Crystal & Symmetry & Theory & Calculated band-gap energy [eV] \\
\hline
HfMo2Si2C5 & R3m & DFT (PBEsol) & 0.0 \\